Task: estimate the HSE result for Ca4PBr5 [C2/m].
Answer: theoretical Eg (direct) 2.91 eV and theoretical SOC-corrected band gap 2.88 eV

Task: estimate the r²SCAN result for phoenicochroite (dilead chromate oxide).
Answer: average QTAIM charge of Pb 1.46 e, average QTAIM charge of Cr 2.17 e and average QTAIM charge of O -1.02 e